Relaxed structures from a DFT study of a free-standing 0.44 nm diameter [2-1-10] nanowire of Os (P63/mmc); 3 atoms per repeat

They can include metastable forms, forms that only their symmetry keeps from distorting, and reference structures, such as a clean host or a free molecule. Many lattices were held, and may come from another functional.

A wire (3 Os atoms, spin-polarized), relaxed in r2SCAN:
3
Lattice="2.7405 0 0 0 14 0 0 -7 12.1244" pbc="T F F"
Os 1.37 3.262 4.767
Os 0 2.59 6.712
Os 1.37 4.648 6.708
